Computed values

With r²SCAN, we obtain for interstitial ruthenium (Ru_i) in zinc-blende Ge0.5Si0.5 (space group F-43m, cubic) a distance from the Ru atom to its nearest neighbour, Si (charge 0) of 2.42 Å.

Calculations on Ru on C's site in 3C-SiC (space group F-43m) with HSE yield a distance from the Ru atom to its nearest neighbour, Si (charge +2) of 2.20 Å, a displacement of the Ru atom from the lattice site (charge +2) of 0.93 Å, a distance from the Ru atom to its nearest neighbour, Si (charge +1) of 2.15 Å, a displacement of the Ru atom from the lattice site (charge +1) of 0.99 Å, a distance from the Ru atom to its nearest neighbour, Si (charge 0) of 2.16 Å and a displacement of the Ru atom from the lattice site (charge 0) of 0.00 Å.

With DD-RSH-CAM, we obtain for interstitial ruthenium (Ru_i) in ordered Ge0.25Si0.75 (space group P-4m2, tetragonal) (alloy with an ordered atomic arrangement) a distance from the Ru atom to its nearest neighbour, Si (charge +1) of 2.43 Å and a distance from the Ru atom to its nearest neighbour, Si (charge 0) of 2.44 Å.